Computed values

PW91 gives WC-type TaN (11-20) (film thickness 10.2 Å) (remark: doubtful: it includes the strain energy of another functional's geometry) a surface energy of 3.08 J/m2. PBE gives Na3Ag2Cl5 (100) (No. 12) (film thickness 22.9 Å) a surface energy of 0.37 J/m2. PW91 gives TaWSi4 (010) (No. 65) (film thickness 4.0 Å) (remark: doubtful: it includes the strain energy of another functional's geometry) a surface energy of 2.17 J/m2. r²SCAN gives β-MoB (001) (film thickness 9.2 Å) a surface energy of 3.58 J/m2. PET-OMAD-S (machine-learned potential) gives the (001) surface of MgAg2 (Immm) (13.3 Å film) a surface energy of 1.25 J/m2. PBEsol gives AuGaSeTe (11-20) (No. 160) (film thickness 6.4 Å) a surface energy of 0.21 J/m2. PBEsol gives Ni3Fe (100) (No. 139) (film thickness 5.2 Å) a surface energy of 2.75 J/m2. PBEsol predicts that CoNiSi4 (11-20) (No. 166) (film thickness 7.5 Å) has a surface energy of 1.76 J/m2. PBEsol gives GeSiN2O (100) (No. 4) (film thickness 19.2 Å) a surface energy of 1.72 J/m2. r²SCAN predicts that HfTa2Ge6 (001) (No. 21) (film thickness 13.7 Å) has a surface energy of 2.03 J/m2. PET-OMAD-S (machine-learned potential) gives the (100) surface of ScVSi2 (Pmn21) (3.6 Å film) a surface energy of 1.86 J/m2. SevenNet-l3i5 (machine-learned potential) predicts that the (10-10) surface of InAlAs2 (P-3m1) (13.3 Å film) has a surface energy of 0.42 J/m2.